a-SiO<sub>2</sub> with 4.1 F atoms/nm², etch step (*O)SiF3 + ClF3(g) → *OClF2 + SiF4(g) (ClF3 breaking the last Si-O back bond; once the site has reacted with 2 HF), Si site, reactant r(Si-F) = 1.56, 1.57, 1.57 Å and r(Si-O) = 1.60 Å, rupture of the 1.60 Å bond, A<sub>cell</sub> = 1.45 nm² by r²SCAN+rVV10 (remark: one patch of a glass that a learned potential made; one site of one small amorphous model; the surface is metastable, as it has a lower form) -> ZPE correction to E<sub>a</sub> (adsorbed state → TS) 0.02 eV, ΔE<sub>ZPE</sub> of the transition state vs. separated reactants 0.04 eV, ΔE<sub>ZPE</sub> of adsorption into the pre-reaction state 0.02 eV, zero-point contribution to ΔE<sub>rxn</sub> from separated reactants to separated products 0.01 eV